{"formula": "Sn2Pt2NbSc(100) slab", "sg": "Pmn2_1", "case": "8.8 Å thick film", "xc": "DFT-PBEsol", "remark": "doubtful: the gap is so narrow that the bands may be crossed or inverted", "calculated direct band gap [eV]": 0.131}
{"formula": "Ru2YGeSi", "case": "slab model of the (100) surface, t ≈ 8 Å, outermost Ru atoms replaced with Ni", "xc": "DFT-PBEsol", "mean nearest-neighbour (NN) spacing [Å]": 2.397, "out-of-plane distance between the outermost atoms [Å]": 6.325, "d_NN between a substituted site and the rest of the film [Å]": 2.221}
{"formula": "Sc5PSe4(100) slab", "sg": "I4/m", "case": "12.8 Å thick film", "xc": "DFT-r2SCAN", "WF [eV]": 2.91}
{"formula": "HfNb3C4", "sg": "Cmmm", "case": "Ta substituting for Nb (site 1 of 2), 1 in 12", "xc": "DFT (LDA)", "electronic DOS in a window of about ±0.4 eV centered on the Fermi energy [states/eV per atom]": 0.332}
{"formula": "VMgSiO5", "sg": "Cc", "xc": "vdW-DF-cx", "calculated largest E_g near the Fermi energy [eV]": 1.851, "calculated HOMO-LUMO gap [eV]": 0.138}
{"formula": "Ga3Al2P3Sb2", "sg": "R3m", "case": "(11-20) surface, 8.1 Å film", "xc": "DFT-HSE06", "IP [eV]": 5.40}
{"formula": "NiCdF4", "case": "slab model of the (010) surface, ~10 Å thick ({110} of the parent tetragonal lattice), outermost F replaced by Cl", "xc": "DFT-PBEsol", "EA [eV]": 5.62}
{"formula": "PbPdTi", "sg": "F-43m", "xc": "DFT-HSE06", "calculated largest E_g near the Fermi energy [eV]": 0.597, "calculated HOMO-LUMO gap [eV]": 0.597}
{"formula": "Ti4AgCu3Al4", "sg": "Amm2", "case": "neutral Al vacancy (next to 1 Ag, 2 Al, 3 Cu and 6 Ti), 36-atom cell", "xc": "DFT-PBEsol", "remark": "doubtful", "net spin magnetization integrated over the cell [μB]": 12.16}
{"formula": "NiCo2FeSe6", "sg": "R3", "case": "Pt_Co (site 2 of 2), 1 of 6 replaced", "xc": "DFT-r2SCAN", "substitutional energy [eV]": 0.09}
{"formula": "Al3InP2As2", "sg": "R3m", "case": "Se_P (site 3 of 4), with 6.25% selenium", "xc": "DFT-r2SCAN", "unit-cell edge length a [Å]": 4.024, "c-axis length [Å]": 78.79, "⟨d_NN⟩ (dopant site, 4-fold coordination) [Å]": 2.624, "atomic volume change ΔΩ/Ω_0 [%]": 0.232}
{"formula": "V2Ni2O7", "sg": "C2/m", "xc": "HSE12", "calculated VBM–CBM gap [eV]": 3.53}
{"formula": "Na2ThAs2", "sg": "P-3m1", "xc": "MACE-MPA-0 (machine-learned potential)", "volume [Å³/atom]": 26.7}
{"formula": "CoSeS(001) slab", "sg": "P2_13", "case": "11.1 Å thick film", "xc": "DFT-PBEsol", "E_surf [J m⁻²]": 0.56}
{"formula": "Pb7SSe4Te2", "sg": "C2/m", "case": "V_Te^×, 42-atom supercell, elemental reference states", "xc": "SCAN+rVV10", "remark": "doubtful: it includes the strain energy of another functional's geometry", "formation energy E_f [eV]": 2.06}
{"formula": "NiSrTeO6", "sg": "P312", "xc": "SevenNet-0 (machine-learned potential)", "modulus of rigidity (Hill average) [GPa]": 33.44, "Young's modulus (Voigt–Reuss–Hill average) [GPa]": 88.89, "elastic constant C11 [GPa]": 160.4, "elastic constant C12 [GPa]": 84.67, "elastic constant C13 [GPa]": 53.44, "elastic constant C33 [GPa]": 105.6}
{"formula": "WV2", "sg": "I4/mmm", "case": "Cr_V, 1 of 18 replaced", "xc": "r²SCAN+rVV10", "electronic DOS in a window of about ±0.4 eV centered on the Fermi energy [states/eV per atom]": 1.120}
{"formula": "GaAgPtMg", "sg": "F-43m", "xc": "DFT-r2SCAN", "formation energy [eV per atom]": -0.47}
{"formula": "Zn2HgCdSe4", "sg": "Pm", "xc": "DFT (LDA)", "remark": "doubtful: the gap is so narrow that the bands may be inverted", "average electron effective mass [mₑ]": 0.03}
{"formula": "FeCa4O5(100) slab", "sg": "I4/m", "case": "3.7 Å thick film", "xc": "DFT-PBEsol", "IP [eV]": 2.83}
{"formula": "Co4MnGe6(001) slab", "sg": "I-42m", "case": "12.8 Å thick film", "xc": "DFT-PBEsol", "mean nearest-neighbour (NN) spacing [Å]": 2.324, "film thickness measured between the outermost atomic centers [Å]": 12.39, "closest atom–atom distance [Å]": 2.208}
{"formula": "Bi5InMg6(010) slab", "sg": "P-1", "case": "19.6 Å thick film", "xc": "BEEF-vdW", "calculated VBM–CBM gap [eV]": 0.00}
{"formula": "ZnRuSr2O6", "sg": "I4/m", "case": "V_Zn^×, supercell of 40 atoms", "xc": "DFT-r2SCAN", "mean outward displacement of first-shell atoms from the defect site [Å]": 0.099, "maximum host-atom displacement Δr_max [Å]": 0.110}
{"formula": "K2CdSnS4", "sg": "I-42m", "xc": "optB88-vdW", "average electron effective mass [mₑ]": 0.30}